Computed values

Y₂Mg₃Cu₂ (C2/m); r²SCAN; elastic constant (C11) 73.0 GPa; elastic constant (C12) 53.4 GPa; elastic constant (C13) 36.6 GPa; elastic constant (C22) 68.6 GPa; elastic constant (C23) 52.3 GPa; elastic constant (C33) 77.2 GPa
C₂H₅N₄Cl (P2₁); r2SCAN+rVV10; elastic constant (C44) 5.9 GPa; elastic constant (C55) 6.9 GPa; elastic constant (C66) 12.8 GPa; elastic constant (C15) 2.3 GPa; elastic constant (C25) -2.2 GPa; elastic constant (C35) 0.2 GPa